Calculated properties

When Rh4Y3 [R-3] is calculated with r²SCAN, the imaginary part of the interband dielectric function at 3 eV is 14 and the imaginary part of the interband dielectric function at 5 eV is 10. When Ga2Ni3La2 [Cmcm] is calculated with r²SCAN, the imaginary part of the interband dielectric function at 3 eV is 15 and the imaginary part of the interband dielectric function at 5 eV is 7.3. We ran r²SCAN on AgPrAs2 [Pnma] and found that its imaginary part of the interband dielectric function at 0.5 eV is 7.7, its imaginary part of the interband dielectric function at 0.75 eV is 12, its imaginary part of the interband dielectric function at 1 eV is 10, its imaginary part of the interband dielectric function at 1.25 eV is 14, its imaginary part of the interband dielectric function at 1.5 eV is 17 and its imaginary part of the interband dielectric function at 2 eV is 16. When La2Ir3CuSn4 [P-4m2] is calculated with r²SCAN, the imaginary part of the interband dielectric function at 0.5 eV is 73, the imaginary part of the interband dielectric function at 0.75 eV is 56, the imaginary part of the interband dielectric function at 1 eV is 34, the imaginary part of the interband dielectric function at 1.25 eV is 26, the imaginary part of the interband dielectric function at 1.5 eV is 15 and the imaginary part of the interband dielectric function at 2 eV is 13.